Calculated properties

When ZnO (P63mc) with I on 6.25% of the O sites (2.6×10²¹ cm⁻³) (periodic array of neutral dopants, at the undoped r2SCAN lattice, no spin-orbit coupling) is calculated with TASK on r²SCAN geometries (remark: not checked against measurements), the rms electron–defect scattering matrix element of the dopant multiplied by supercell volume Ω, for q = 0.60 Å⁻¹ at 1.05 eV from the conduction band edge is 140 eV Å³.
We ran HSE06-D3//r²SCAN+rVV10 on HCHO adsorbed on amorphous SiO2 with 4.1 OH per nm² (coverage 0.69 per nm², reacted: its O on 1 Si, its C on 1 O, inserted into a surface bond, and in the surface 1 Si-O bond opened) (remark: the same calculation in r2SCAN+rVV10 missed its lab check; one small patch, and a learned potential made the glass; the surface is metastable, as it has a lower form; other products may be lower) and found that its ΔE_ads, reactive, from the gas phase (exothermic < 0) is -1.66 eV.
When an O atom (bonded to 3 In and 1 Ga; 3.10 Å from the defect) at an O vacancy holding one H (charge +1; as H on metal; the missing O was bonded to 1 In, 1 Ga and 1 Zn; nearest metals In at 2.0 Å, Zn at 2.0 Å, Ga at 3.4 Å, In at 3.6 Å and Zn at 4.1 Å) in InGaZnO4 (amorphous, low density, 4.75 g/cm³) is calculated with r²SCAN (remark: such values missed their lab check; a learned potential made the glass), the ¹⁷O NMR quadrupolar coupling parameter C_Q is -3.82 MHz and the asymmetry parameter η of the electric field gradient tensor is 0.54.
We ran ωB97M-V/SMD//B3LYP-D4 on the aqueous cleavage of the Ga-O bond of Ga(OH)2(H2O)-OGa(OH)2(H2O) (a cluster model of Ga2O3) by F⁻ (3 further explicit waters, etchant at 1 mol/L, a path on which the metal first binds the new group) (remark: this method missed its lab check; the metal has fewer neighbors than in many solids, so may react far more easily than its film; the metal may hold too few waters; ωB97M-V's barriers on metals are below measured ones; forms with a further bridge, which can be much lower, were left out) and found that its largest free energy barrier at 25 °C measured from the reactants or any preceding minimum is 28.6 kJ mol⁻¹ and its base-10 logarithm of the per-bond Eyring rate in s⁻¹ at 25 °C and an etchant concentration of 1 mol L⁻¹ is 7.8.
We ran HSE on a vacancy on an O site in a stack of amorphous HfO2 with TaN(001) electrodes on both sides (amorphous HfO2 region, 3.7 Å away from the last atomic plane of the electrode at interface 2, bonded to 3×Hf, 8.0×10¹³ cm⁻²) (remark: one site in one model; only its sign was checked against measurements) and found that its change in n-type Schottky barrier height, ΔSBH_n (positive with rising EWF) is -0.01 eV.
When the point defect La_{Si} in zinc-blende GeSi is calculated with DD-RSH-CAM (remark: not converged with the cell's size; a charge may not be stable; this method missed its lab check on levels), the E_ZPL (hole capture, initial charge -1) is 0.51 eV.
We ran ωB97M-V//ωB97X-D3(BJ) on gaseous InMe(AsH3) (name: (arsine)(methyl)indium) and found that its energy of the relaxed cation relative to the cation at the neutral geometry is -0.32 eV.
We ran transition-state theory on rev-vdW-DF2//r²SCAN+rVV10 (no better than guessing on published processes) on the initial uptake of (cyclopentadienyl)tris(dimethylamido)hafnium after the inhibitor butanoic acid (100 Pa; a full layer wherever it stays) on clean W(110) surface versus an a-SiO2 surface with 4.1 OH groups per nm² (P_prec = 10 Pa) (remark: this method missed its lab check on sticking probabilities; first steps on ideal surfaces, not a film's selectivity; one patch of a glass that a learned potential made; the slab has a lower form; this approach missed its lab check on selectivity; uptake on SiO2 is rough; uptake on W(110) is rough) and found that its log10 of the uptake selectivity for W(110) over SiO2 (ratio of rates) at 150 °C is 5.7, its log10 of the uptake selectivity for W(110) over SiO2 (ratio of rates) at 250 °C is 4.2 and its log10 of the uptake selectivity for W(110) over SiO2 (ratio of rates) at 350 °C is 3.2.
We ran transition-state theory on r²SCAN+rVV10 on the reaction [C2H5O]* + MoO2Cl2 → Cl* + [C2H5O]MoO2Cl at a full inhibitor layer of ethanol (bound by EtOH + OH* → C2H5O* + H2O; 3.4 per nm²) on amorphous WO3, OH coverage 4.1 nm⁻² (native WOx model) (supercell area 1.46 nm², p_gas = 10 Pa) (remark: not checked against measurements; from a constrained structure, not a true saddle; one patch of a glass that a learned potential made; the products lie above the transition state; with estimated vibrations) and found that its log10 of the net rate per site in s⁻¹ at 250 °C, for this reaction in the absence of competing ones is -13.2, its log10 of the net rate per site in s⁻¹ at 400 °C, for this reaction in the absence of competing ones is -10.3 and its log10 of the net rate per site in s⁻¹ at 550 °C, for this reaction in the absence of competing ones is -8.4.
We ran HSE06 ΔSCF on r²SCAN+rVV10 geometries on a surface Hf atom (bonded to 6 O, and to Cl of the adsorbate; 3.2 Å below the adsorbate-free surface's top heavy atom) beside intact adsorbed MoOCl4 on amorphous HfO2 with 6.7 OH per nm² (coverage 0.84 per nm²) (remark: its lab check passed, but had no case like this; one small patch, and a learned potential made the glass; at best metastable, as a reacted form is lower; a bond of the surface opens; less sure for a transition metal in a compound) and found that its XPS chemical shift of Hf 4f7/2 from the substrate component is 0.62 eV.
When hydrogen interstitial defect in amorphous In-Ga-Zn oxide of metal composition In:Ga:Zn = 5:1:3 is calculated with HSE06 (relaxed in HSE06) (remark: a learned potential made the glass; not checked against measurements; in r2SCAN it would probably ionise first at some sites; a larger cell would probably lower r2SCAN's barrier at some sites), the SD over sites of the lowest one-hop barrier, H moving among the metal atoms, q = -1 is 0.34 eV.
We ran r²SCAN-D4//ωB97X-D3(BJ) on gas-phase protolytic ligand exchange between TiF4 and (CH3)3CNH2 forming Ti((CH3)3CNH)F3 and HF (remark: the same calculation in ωB97M-V missed its lab check on activation energies; the saddle lies below the separated products) and found that its enthalpy of activation at 298 K (singlet pathway, from separated reactants) is 54.7 kJ mol⁻¹.
When Ba/F co-substituted anatase TiO2 with 1 Ba on the Ti sublattice and 2 F on the O sublattice per 16 f.u. (most stable configuration found, cell and ions fully relaxed, P-4m2 symmetry) is calculated with HSE06 on r²SCAN+rVV10 geometries (remark: not checked against measurements), the calculated band gap is 3.64 eV.
When LuRh3B2 (space group P6/mmm) ((10-11) top surface, current along [-12-10], single crystal with fully diffuse surfaces) is calculated with r²SCAN + a Boltzmann size-effect model (remark: not checked against measurements; its bulk resistivity comes from a calculation that missed its lab check), the 295 K resistivity of a 5 nm-thick film is 139 uOhm cm, the 295 K resistivity of a 10 nm-thick film is 113 uOhm cm and the 295 K resistivity of a 20 nm-thick film is 100 uOhm cm.
We ran RPBE//r²SCAN+rVV10 on the reaction SiH2(g) → SiH2* (addition to dangling bonds; the Si atom bridges the two sites) at two neighbouring top atoms (bare Si and bare Si) on 4H-SiC(0001) with all other sites capped by H (0.98 nm² slab cell) (remark: not checked against measurements; a structure isn't fully relaxed; its electronic state is in doubt) and found that its reaction energy ΔE, separated reactants → product is -3.69 eV.
When a surface O atom (bonded to H and Ga; accepting an H bond from N; level with the surface's top heavy atom; one of 6 alike) of (10-10)-oriented GaN whose outermost Ga atoms each carry one OH and whose outermost N atoms each carry one H is calculated with r²SCAN ΔSCF on r²SCAN+rVV10 geometries (remark: its lab check passed, but had no case like this), the vacuum-referenced O 1s core-level binding energy calibrated against one experimental peak is 536.26 eV.
We ran r²SCAN on r²SCAN+rVV10 geometries on the reaction Ta-O + NH3 → Ta-NH2 + H-O of one molecule with one Ta-O bond in Ta2O5 (amorphous) (single typical site: bond length 2.13 Å, Ta under attack with 6 O neighbors, departing O with 3 Ta neighbors and angles to the bond of 98° and 147°) (remark: barely checked against measurements; a learned potential made the glass; probably about 0.2 eV too low, to judge by coupled cluster on molecules; the search is unsure in glasses with a metal; the attacked bond doesn't fully break) and found that its transition-state energy relative to the gas-phase molecule and pristine glass is 1.89 eV and its barrier height from the molecule's lowest-energy configuration adjacent to the bond is 1.45 eV.
When bis(ethylcyclopentadienyl)ruthenium adsorbed on a full inhibitor layer of 3-hexyne (bound by hexyne → C6H9* + ½ H2; 3.2 per nm²) on bare Ru(0001) (1.57 nm² cell) is calculated with transition-state theory on r²SCAN+rVV10 (remark: not checked against measurements; with estimated vibrations), the Arrhenius activation energy for molecular desorption (250 °C) is 0.66 eV, the log10 of the attempt frequency for molecular desorption in s⁻¹ at 250 °C is 18.2, the log10(k_des/s⁻¹) for molecular desorption at 150 °C is 10.4, the log10(k_des/s⁻¹) for molecular desorption at 250 °C is 11.9 and the log10(k_des/s⁻¹) for molecular desorption at 350 °C is 12.9.
When adsorbed cyclo-CCHCH(O)CHCHCH on the (111) surface of iridium is calculated with RPBE//rev-vdW-DF2 (remark: the same calculation in rev-vdW-DF2 missed its lab check), the formation energy relative to H2O(g), CH4(g) and H2(g) is 8.76 eV.
We ran r²SCAN on a Zn atom (neighbours O at 1.94, 1.97 and 2.07 Å; H at 1.67 Å; nearest metal Zn at 2.65 Å; 1.67 Å from the defect) at interstitial H (charge 0; as H on metal; nearest metals Zn at 1.7 Å, Zn at 1.7 Å, In at 3.0 Å, Ga at 3.3 Å and Zn at 3.7 Å) in amorphous In-Ga-Zn oxide (In:Ga:Zn = 5:1:6) (remark: a learned potential made the glass; the structure isn't a minimum in HSE06; the isotropic part lacks core polarization; this form is never the stable one in HSE06) and found that its zinc-67 isotropic hyperfine constant is 5.3 MHz, its ⁶⁷Zn hyperfine tensor eigenvalue closest to zero is 3.6 MHz, its ⁶⁷Zn HFC tensor principal value of intermediate magnitude is -9.4 MHz and its principal ⁶⁷Zn hyperfine coupling constant of largest magnitude is 21.6 MHz.
We ran scalar-relativistic r²SCAN on an isolated Te⁰–Xe⁰ atom pair (minimum-energy electronic state among those found) and found that its HOMO energy at 2.4 Å is -5.02 eV, its HOMO energy at 2.6 Å is -5.09 eV, its HOMO energy at 2.8 Å is -5.17 eV, its HOMO energy at 3 Å is -5.20 eV, its HOMO energy at 3.25 Å is -5.28 eV and its HOMO energy at 3.5 Å is -5.35 eV.
When the reaction Ta(NtBu)(NMe2)3 → C10H26N4Ta* + H* (by C-H scission; Ta(NtBu)(NMe2)3 = (tert-butylimido)tris(dimethylamido)tantalum) at a full inhibitor layer of aniline (bound by aniline → C6H6N* + ½ H2; 2.0 per nm²) on W (110), bare (supercell area 1.48 nm², p_gas = 10 Pa) is calculated with transition-state theory on rev-vdW-DF2//r²SCAN+rVV10 (remark: not checked against measurements; with estimated vibrations), the Arrhenius activation energy E_a with the adsorbed state as initial state, T = 250 °C is 0.33 eV, the log10 of the rate constant from the adsorbed state in s⁻¹ at 250 °C is 6.0, the log k_b (base 10, backward reaction, s⁻¹) at 250 °C is 5.6 and the log10 of the fraction of impinging molecules that react at 250 °C is -5.7.
We ran PBE0-D3(BJ)//ωB97X-D3(BJ) on the gas-phase dissociative ionization e⁻ + CHF2Br → CF2Br⁺ + H + 2 e⁻ and found that its E_th (thermochemical, 0 K) is 12.49 eV.
When an isolated Kr⁰–Hf⁰ atom pair (head-on approach along the lowest potential curve found, at the stated c.m. energy) is calculated with scalar-relativistic r²SCAN (remark: not checked against measurements), the classical turning point at 300 eV is 0.925 Å, the classical turning point at 1000 eV is 0.680 Å and the classical turning point at 3000 eV is 0.503 Å.